Computed values

- Pd$_{2}$Au$_{2}$Sn [Imma, no. 74]: r2SCAN meta-GGA unscreened Drude plasma energy 6.05 eV, lowest principal unscreened plasma frequency 5.39 eV, −ε′/ε″ (633 nm) 0.50, solar-weighted absorptance of an optically thick sample 33 %, light transmittance τ$_{v}$ of a 10 nm layer 33 %, spectral width of the hyperbolic regime 0.00 eV
- Ba$_{2}$NiN$_{2}$ [I4/mmm, no. 139]: r2SCAN meta-GGA CBM effective mass 0.52 m0
- BaErFe$_{4}$O$_{7}$ [C2, no. 5]: r²SCAN+U (remark: 4f levels left out) calculated bandgap energy 1.2 eV
- Ba$_{2}$In$_{7}$Sn [P$\bar{4}$m2, no. 115]: r2SCAN meta-GGA ΔH$_{f}$ -0.5 eV per atom
- CuGa [C2/m]: r2SCAN meta-GGA K$_{0}$ 115 GPa
- CaRuF$_{6}$ [R$\bar{3}$, no. 148]: r²SCAN shifted to the HSE06 gap refractive index perpendicular to the c axis at 589 nm 1.59, RI at 589 nm (along c) 1.61
- YIrGa$_{4}$ [Pmma, no. 51]: r2SCAN meta-GGA 4d orbital population per Y atom (occupied states) 2.1, occupied Y 4d band centre relative to E$_{F}$ -3.14 eV, 5d orbital population per Ir atom (occupied states) 8.0, occupied Ir 5d band centre relative to E$_{F}$ -3.91 eV, 4s orbital population per Ga atom (occupied states) 1.0, occupied Ga 4s band centre relative to E$_{F}$ -7.32 eV
- ScMgB$_{4}$ [P6/mmm, no. 191]: r2SCAN meta-GGA rigidity modulus 146 GPa, Young modulus 340 GPa, Poisson's ratio σ 0.17, mass per unit volume 3.17 g/cm^3, bulk modulus 168 GPa, universal anisotropy index (5G_V/G$_{R}$ + K$_{V}$/K$_{R}$ − 6) 1.1
- Fe$_{2}$Co$_{3}$Pt$_{3}$ [Pmmm, no. 47]: r2SCAN meta-GGA main component V$_{zz}$ of the EFG tensor at Fe 0.94 ×10²¹ V/m², EFG asymmetry parameter η at the Fe site 0.73
- Lu2CuB4O10 [P21/c]: r²SCAN shifted to the HSE06 gap refractive index at 589 nm for light polarized along b 1.80, n(589 nm) at 16° from the a axis 1.84, index of refraction at 589 nm for light polarized 16° from the c-axis 1.86
- Pd$_{3}$Cu$_{4}$Ag [I4/mmm, no. 139]: r2SCAN meta-GGA Pd 4d projected DOS at the Fermi level (states/eV per Pd atom) 0.17, Cu 3d projected DOS at the Fermi level (states/eV per Cu atom) 0.12, Ag 4d projected DOS at the Fermi level (states/eV per Ag atom) 0.033
- Sc$_{2}$Pt$_{9}$In [P4/mmm, no. 123]: r2SCAN meta-GGA reflectivity at 450 nm 66 %, reflectivity at 550 nm 61 %, reflectivity at 633 nm 58 %, reflectivity at 650 nm 56 %
- Rb2GeSb2 [Ibam]: r²SCAN+rVV10 ΔH$_{f}$ -0.4 eV per atom
- NiPtGe2 [P21/m]: r2SCAN meta-GGA DOS at the Fermi level 0.38 per eV per atom
- Sr2Mg3Si4 [C2/m]: r2SCAN meta-GGA (remark: metallic, and in good metals electrons carry most of the heat) B/G 1.40, longitudinal sound velocity 6.10 km/s, transverse elastic wave velocity v$_{t}$ 3.69 km/s, average sound velocity 4.08 km/s, Debye temperature T$_{D}$ 428 K, κ$_{min}$ 0.93 W/(m K)
- C14H19BrO4 [P21]: r²SCAN+rVV10 cell volume per atom 9 Å³ per atom